Crystal & Space group & Method & Remark & Result \\
\hline
SrCu$_2$GeS$_4$ & P3$_2$21 & r2SCAN + spin-orbit coupling & - & spin splitting of the valence band 30 meV; valence-band spin-splitting constant 0.33 eV Å; conduction-band spin splitting 0.00 meV \\
FrPtIO$_6$ & P312 & r2SCAN & - & ab-plane hole mass 10 m0; effective hole mass along the crystallographic c axis 29 m0 \\
Ca$_8$La & I4/mmm & r2SCAN & - & NN Ca–Ca separation 3.82 Å; minimum calcium–lanthanum bond distance d$_{min}$ 3.85 Å \\
Rb3Pu3SnSe8 & R-3m & r2SCAN+rVV10 & - & magnitude of the spin contribution to the plutonium magnetic moment in the presence of SOC 4.52 Bohr magnetons; total spin magnetic moment with spin-orbit coupling 14.00 μB per formula unit \\
ordered W$_{0.5}$Mo$_{0.5}$Co$_3$ & Pmm2 & r2SCAN & - & computed band-gap energy (incl. SOC) 0.00 eV \\
lithium iron nitride (Li$_3$FeN$_2$) & Ibam & r2SCAN & - & occupation n_3d per Fe atom 6.2; normalized first moment of the occupied Fe 3d projected density of states about the VBM -3.37 eV; occupation n_2p per N atom 4.6; normalized first moment of the occupied N 2p projected density of states about the VBM -2.93 eV \\
Ba$_8$InGa$_2$ & C2/m & r2SCAN & - & occupation n_4s per Ga atom 1.7; occupied Ga 4s band center relative to the Fermi level -5.35 eV; occupation n_4p per Ga atom 3.5; occupied Ga 4p band center relative to the Fermi level -0.79 eV \\
NiPt$_8$Al$_2$ & C2/m & r2SCAN & - & E$_f$ -0.5 eV per atom \\
europium thioaluminate (EuAl$_2$S$_4$) & Cccm & r2SCAN & - & net magnetization 1.0 μB per atom \\
LaNiSi & P$\bar{6}$m2 & r2SCAN & - & N_5d(E$_F$) of La in states/(eV·La atom) 0.55; N_4f(E$_F$) of La in states/(eV·La atom) 0.083; N_3d(E$_F$) of Ni in states/(eV·Ni atom) 0.72; N_3p(E$_F$) of Si in states/(eV·Si atom) 0.68 \\
YPd$_5$Sn$_2$ & Immm & r2SCAN & metallic, and in good metals electrons carry most of the heat & Pugh's ratio B/G 3.75; longitudinal speed of sound 4.26 km/s; transverse elastic wave velocity v$_t$ 1.89 km/s; mean acoustic wave velocity 2.13 km/s; Debye temperature θ$_D$ 238 K; amorphous limit of the lattice thermal conductivity 0.63 W/(m K) \\
Ni$_4$IrCu & C2/m & r2SCAN & - & average atomic basin volume of nickel from Bader analysis 10.4 Å3; average atomic basin volume of iridium from Bader analysis 16.2 Å3; average atomic basin volume of copper from Bader analysis 10.4 Å3 \\
La$_4$GeTe$_2$Se & P2/m & r2SCAN+rVV10 & - & reflectance at 450 nm 27 %; reflectance at 550 nm 26 %; reflectance at 633 nm 27 %; reflectance at 650 nm 27 % \\
Na14Mn2O9 & P-3 & r2SCAN+U & - & occupation n_3d per Mn atom 5.2; normalized first moment of the occupied Mn 3d projected density of states about the VBM -2.23 eV; occupation n_2p per O atom 5.4; normalized first moment of the occupied O 2p projected density of states about the VBM -2.03 eV \\
neodymium zirconate (Nd$_2$Zr$_2$O$_7$) & Fd$\bar{3}$m & r2SCAN shifted to the HSE06 gap & 4f levels left out & static refractive index n(0) 2.03; clamped-ion dielectric permittivity ε(∞) 4.11; index of refraction at 589 nm 2.06; ν$_d$ 40; direct absorption onset at α = 1 μm⁻¹ 5.80 eV; computed offset of the absorption onset above the band gap 0.68 eV \\
BaIn$_4$ & I4/mmm & r2SCAN & - & mean atoms-in-molecules (AIM) charge on Ba 1.27 e; mean atoms-in-molecules (AIM) charge on In -0.32 e \\